Computed values

Cl-intercalated hcp Ru(0001) / hcp Ru(0001) junction at 12.3 Cl atoms per nm², written bottom/top, parallel close-packed rows / r²SCAN (remark: this method missed its lab check; an idealized interface; a small or negative work is unsure) / lowest work of separation over all cuts: 0.04 J/m^2
(50-52) twin boundary of WC-structured TaN / RPBE (remark: not checked against measurements; a lower structure may exist) / work of separation: 2.71 J/m^2
Σ73 (981)[-111] symmetric tilt grain boundary in fcc Ir / GGA-PBEsol (remark: not checked against measurements; a lower structure may exist) / work of separation: 5.11 J/m^2
fcc copper (111) junction containing 7.5 fluorine atoms per square nanometre at the interface, layers listed bottom-up, with close-packed rows aligned and the two leads in twin orientation / r²SCAN (remark: this method missed its lab check; an idealized interface; the parted faces rebuild) / lowest work of separation over all cuts: 1.47 J/m^2
the fcc Rh(111) / 12.4 H atoms per nm² / fcc Rh(111) junction, listed from the bottom up, close-packed rows parallel, the two leads aligned / r²SCAN (remark: this method missed its lab check; an idealized interface; it has moments that may be an artifact) / lowest work of separation over all cuts: 2.81 J/m^2
bcc molybdenum (110) junction containing 3.6 hydrogen atoms per square nanometre at the interface, written bottom/top, parallel close-packed rows / RPBE (remark: the same calculation in r2SCAN missed its lab check; an idealized interface) / lowest work of separation over all cuts: 4.56 J/m^2
Σ35 (513)[11-2] symmetric tilt grain boundary in bcc W / GGA-PBEsol (remark: not checked against measurements) / work of separation: 5.15 J/m^2